First-principles data

delafossite CuAlO<sub>2</sub> (R-3m); hybrid DFT (HSE06); computed direct band gap 4.012 eV
Ba2AgCuTe2F2 (P-4m2), at 2 GPa; DFT (r2SCAN) (remark: without LO-TO splitting); top zone-centre optical mode 255 1/cm